Relaxed structures from a DFT study of one Ga atom on free-standing monolayer 1H-MoSe2 with one Mo vacancy

They can include metastable forms and reference structures, such as a clean host or a free molecule. Learned potentials proposed many of the starting structures, and made any amorphous part.

A slab (GaMo26Se54, net moment 1 μB), relaxed in r2SCAN+rVV10:
81
Lattice="14.8664 8.5831 0 -14.8664 8.5831 0 0 0 17" pbc="T T F"
Se -8.24 4.756 6.845
Se -4.95 4.768 6.84
Se -1.661 4.825 6.82
Se 1.659 4.825 6.82
Se 4.947 4.768 6.84
Se 8.238 4.757 6.845
Se -9.858 7.608 6.819
Se -6.595 7.623 6.838
Se -3.306 7.643 6.839
Se 3.304 7.644 6.838
Se 6.593 7.623 6.838
Se 9.856 7.608 6.82
Se -0.001 7.652 6.845
Se -8.264 10.484 6.839
Se -4.968 10.482 6.839
Se -1.656 10.496 6.839
Se 1.654 10.496 6.839
Se 4.966 10.482 6.839
Se 8.262 10.484 6.84
Se -3.35 13.316 6.819
Se 3.349 13.315 6.818
Se -3.294 1.902 6.859
Se 3.292 1.902 6.858
Se -0.001 1.995 6.865
Se -13.136 7.583 6.859
Se 13.136 7.584 6.862
Se -0.001 13.363 6.858
Ga -0.001 0 8.501
Mo -4.961 2.863 8.501
Mo 4.959 2.863 8.5
Mo -1.681 2.974 8.502
Mo 1.68 2.974 8.502
Mo -9.892 5.71 8.499
Mo -6.593 5.72 8.5
Mo -3.304 5.744 8.5
Mo -0.001 5.745 8.501
Mo 3.302 5.744 8.5
Mo 6.592 5.72 8.5
Mo 9.89 5.71 8.5
Mo -11.452 8.551 8.498
Mo -8.241 8.572 8.5
Mo -4.957 8.583 8.5
Mo -1.659 8.597 8.5
Mo 1.657 8.597 8.5
Mo 4.954 8.583 8.5
Mo 8.239 8.572 8.5
Mo 11.45 8.551 8.5
Mo -6.618 11.432 8.5
Mo -3.323 11.433 8.5
Mo -0.001 11.438 8.5
Mo 3.321 11.433 8.5
Mo 6.616 11.432 8.5
Mo -1.736 14.224 8.5
Mo 1.735 14.224 8.498
Se -3.295 1.901 10.143
Se 3.293 1.901 10.142
Se -0.001 2 10.141
Se -13.139 7.585 10.135
Se 13.135 7.585 10.138
Se -0.001 13.363 10.141
Se -8.241 4.757 10.155
Se -4.95 4.768 10.161
Se -1.661 4.826 10.182
Se 1.659 4.826 10.181
Se 4.947 4.768 10.161
Se 8.238 4.757 10.156
Se -9.859 7.608 10.18
Se -6.595 7.623 10.162
Se -3.306 7.644 10.162
Se 3.304 7.644 10.162
Se 6.593 7.623 10.162
Se 9.856 7.608 10.181
Se -0.001 7.653 10.155
Se -8.264 10.484 10.161
Se -4.968 10.482 10.162
Se -1.656 10.497 10.161
Se 1.654 10.497 10.161
Se 4.966 10.482 10.162
Se 8.261 10.484 10.161
Se -3.35 13.316 10.181
Se 3.348 13.316 10.18
